DFT results

1. hafnium ditelluride (P63mc, no. 186): r2SCAN+rVV10 occupation n_5d per Hf atom 2.8, occupation n_5s per Te atom 1.8, occupied Te 5s band center relative to the Fermi level -11.33 eV, occupation n_5p per Te atom 4.4, occupied Te 5p band center relative to the Fermi level -2.90 eV
2. MnInCl6 (C2, no. 5): r2SCAN+U+rVV10 m(Mn) 3.78 Bohr magnetons
3. SrMg2MnSe4 (Cmcm): r2SCAN average electron effective mass 1.30 m_0
4. ordered AgIn0.5Ga1.5 (R-3m, no. 166): r2SCAN average partial charge on silver by Bader partitioning -0.13 e, average partial charge on indium by Bader partitioning 0.24 e, average partial charge on gallium by Bader partitioning 0.00 e